[DFT (r2SCAN)] diamond cubic Si (Fd-3m), Er on Si's site, charge +1, Er relaxed off the site (remark: rough, as its electronic state depends on the k-points; sensitive to a small gap between the defect's levels): k_stretch(Er–Si) for the 2 nearest Si neighbouring Er or its starting site = 6.6 eV/Å², longitudinal spring constant between erbium and its 3rd through 4th nearest silicon atoms among the neighbors of its relaxed and initial positions = 5.1 eV/Å²